First-principles data

With rev-vdW-DF2, we obtain for CF3C(O)O adsorbed on Ir(111) with an F precoverage of 7.8 nm⁻² (cell cross-section 1.03 nm^2) a closest O(ads)–Ir(surf) contact of 2.06 angstrom, an O–C bond distance in the adsorbate of 1.27 angstrom, an adsorbate C–C bond length of 1.55 angstrom and a max. C-F bond length (adsorbate) of 1.35 angstrom.